First-principles data

Task: estimate the BEEF-vdW result for the point defect Ge_{P} (site 3 of 6) in Al2In5NP6 (P1) (1 of 12 replaced) (remark: doubtful: it includes the strain energy of another functional's geometry).
Answer: energy of substitution 1.99 eV

Task: estimate the r²SCAN result for the point defect Au_{Pd} (site 2 of 2) in sodium palladium germanide (NaPd3Ge2) (Imma) (1 of 18 replaced).
Answer: energy of substitution 0.91 eV

Q: What does DFT-LDA give for the point defect Si_{Ga} (site 3 of 4) in Al3Ga4N5P2 (Cm) (1 of 8 replaced) (remark: doubtful: it includes the strain energy of another functional's geometry)?
A: The energy of substitution is -0.14 eV.

Q: What does GGA-PBEsol give for Ca substituting for Zn in ZnCN2 (C2) (1 in 8)?
A: The energy of substitution is -2.57 eV.

Task: estimate the HSE result for the point defect Hf_{Ti} (13-fold site) in intermetallic ZrTi4Ir (C2/m) (1 of 24 replaced).
Answer: energy of substitution 0.44 eV

Task: estimate the SevenNet-l3i5 (machine-learned potential) result for Al substituting for Si (site 1 of 6) in SnSi6C4Ge3 (P1) (1 in 18) (remark: doubtful: it relaxed to a cell whose proportions differ from the given one's by over 8%).
Answer: energy of substitution -0.78 eV

Task: estimate the r2SCAN+rVV10 result for the point defect Pd_{Pt} in barium platinum silicide (BaPtSi3) (I4mm) (1 of 5 replaced).
Answer: energy of substitution 0.70 eV

Q: What does GGA-PBEsol give for Sb substituting for Mg (site 3 of 3) in Mg3Cd2Zn3S8 (Pm) (1 in 6) (remark: doubtful)?
A: The energy of substitution is 4.29 eV.

Q: What does rMS-RPBEl give for the point defect Te_{As} in In4N2AsSb (Pmm2) (1 of 4 replaced) (remark: doubtful: it includes the strain energy of another functional's geometry)?
A: The energy of substitution is 0.07 eV.

Task: estimate the r²SCAN result for Br substituting for S in a sheet of TaS2 (1 in 24) (remark: doubtful).
Answer: energy of substitution -0.30 eV

Q: What does GGA-PBEsol give for the point defect Hg_{Zn} in intermetallic Ti3WZn2 (P4/mmm) (1 of 8 replaced)?
A: The energy of substitution is 0.14 eV.

Task: estimate the HSE result for Ca substituting for Y in Y2Mo2O7 (Fd-3m) (1 in 8).
Answer: energy of substitution 1.12 eV

Q: What does r2SCAN+SOC give for the point defect La_{Ca} in calcium cobalt boride (CaCo3B2) (P6/mmm) (1 of 6 replaced)?
A: The energy of substitution is -0.10 eV.

Task: estimate the GGA-PBEsol result for the point defect Nb_{Sc} (8-fold site) in scandium silicide (Sc5Si3) (P63/mcm) (1 of 30 replaced).
Answer: energy of substitution 0.37 eV

Task: estimate the HSE result for the point defect Pb_{Mo} in molybdenum phosphide (MoP) (P3m1) (1 of 18 replaced).
Answer: energy of substitution 6.62 eV

Q: What does SevenNet-0 (machine-learned potential) give for the point defect Li_{Cd} in cesium cadmium chloride (Cs3CdCl5) (I4/mcm) (1 of 4 replaced)?
A: The energy of substitution is -0.47 eV.

Q: What does TM give for the point defect Re_{Ge} in stannite-type ZnCu2GeTe4 (1 of 5 replaced) (remark: doubtful: it includes the strain energy of another functional's geometry)?
A: The energy of substitution is 2.80 eV.

Task: estimate the GGA-PBEsol result for Ge substituting for P (next to 3 Al and 1 Ga) in Ga5Al3N6P2 (Cm) (1 in 4) (remark: doubtful).
Answer: energy of substitution 2.29 eV

Task: estimate the GGA-PBEsol result for In substituting for Sb in HfTiSb (P4/nmm) (1 in 8).
Answer: energy of substitution 1.21 eV

Q: What does r²SCAN give for the point defect Co_{Cu} in intermetallic MgPd2Cu (C2/m) (1 of 8 replaced) (remark: doubtful: it relaxed to a cell whose proportions differ from the given one's by over 8%)?
A: The energy of substitution is 0.46 eV.

Task: estimate the SevenNet-0+D3(BJ) (machine-learned potential) result for the point defect S_{O} in alpha-PbO2 (Pbcn) (1 of 16 replaced).
Answer: energy of substitution 2.00 eV

Q: What does DFT-LDA give for the point defect In_{Ga} (site 5 of 7) in Ga7P3As3Sb (R3m) (1 of 21 replaced) (remark: doubtful: it includes the strain energy of another functional's geometry)?
A: The energy of substitution is 0.28 eV.

Q: What does r²SCAN give for Ta substituting for Ti in TiIrZn2 (F-43m) (1 in 8)?
A: The energy of substitution is 0.65 eV.

Q: What does PET-OMat-S (machine-learned potential) give for a vanadium-for-Ti substitution in intermetallic Ti2In (I4/mmm) (1 of 18 replaced)?
A: The energy of substitution is 0.55 eV.

Task: estimate the r²SCAN result for Ni substituting for Fe in D019 Fe3Ga (P63/mmc) (1 in 18).
Answer: energy of substitution -0.27 eV

Q: What does GGA-PBEsol give for the point defect In_{Sn} in Sn2Pb6S7Se (Pmmm) (1 of 4 replaced) (remark: doubtful: it includes the strain energy of another functional's geometry)?
A: The energy of substitution is 0.31 eV.

Q: What does revTPSS give for Sb substituting for Sn in a sheet of SnGeSe4 (1 in 4) (remark: doubtful: it includes the strain energy of another functional's geometry)?
A: The energy of substitution is 0.58 eV.

Q: What does GGA-PBEsol give for Co substituting for Ni (6-fold site) in Ti4Ni7Ge6 (Im-3m) (1 in 14)?
A: The energy of substitution is -0.23 eV.

Q: What does GGA-PBEsol give for Hf substituting for Ti in Ti6Rh7Al16 (Fm-3m) (1 in 6)?
A: The energy of substitution is -0.27 eV.

Task: estimate the SevenNet-0 (machine-learned potential) result for the point defect Br_{C} in wurtzite SiC (1 of 36 replaced).
Answer: energy of substitution 2.42 eV

Task: estimate the GGA-PBEsol result for the point defect Ta_{Ti} in intermetallic Ti2CoPd (P4/mmm) (1 of 16 replaced).
Answer: energy of substitution 0.53 eV

Task: estimate the r2SCAN+SOC result for the point defect Si_{C} (next to 2 Ta and 4 Ti) in tantalum titanium carbide (TaTi4C5) (I4/m) (1 of 15 replaced) (remark: doubtful: it includes the strain energy of another functional's geometry).
Answer: energy of substitution 3.91 eV